transition-state theory on rev-vdW-DF2//r²SCAN+rVV10 predicts that the reaction O-H* + HfCl4 → O-HfCl3* + HCl at a full inhibitor layer of dichlorodimethylsilane (bound by SiMe2Cl2 + H* → SiC2H6Cl* + HCl; 2.8 per nm²) on amorphous SiO2 with 4.1 OH per nm² (1.45 nm² cell, gas at 10 Pa) (remark: not checked against measurements; one patch of a glass that a learned potential made; the slab has a lower form; with estimated vibrations) has an activation energy for reaction out of the adsorbed state from the Arrhenius equation at 250 °C of 0.73 eV, a decadic logarithm of the rate coefficient in s⁻¹ for reaction out of the adsorbed state at 250 °C of 6.1, a log10 of the reverse rate constant in s⁻¹ at 250 °C of 10.0, an Arrhenius activation energy for desorption of the gaseous product at 250 °C of 0.31 eV, a log10 of the desorption rate constant of the gaseous product in s⁻¹ at 250 °C of 12.6 and a lg of the reactive collision probability at the surface at 250 °C of -7.9.

transition-state theory on r²SCAN+rVV10 predicts that the reaction Hhfac → hfac* + H* (by O-H scission; Hhfac = hexafluoroacetylacetone (enol)) on clean W(110) (in-plane cell area 1.13 nm², pressure of the gas 10 Pa) (remark: this method missed its lab check on sticking probabilities) has an activation energy for reaction out of the adsorbed state from the Arrhenius equation at 250 °C of 0.77 eV, a log10 of the first-order pre-exponential factor for reaction of the adsorbed species in s⁻¹ at 250 °C of 13.7, a decadic logarithm of the rate coefficient in s⁻¹ for reaction out of the adsorbed state at 250 °C of 6.3, a log10 of the reverse rate constant in s⁻¹ at 250 °C of -8.7 and a lg of the reactive collision probability at the surface at 250 °C of 0.0.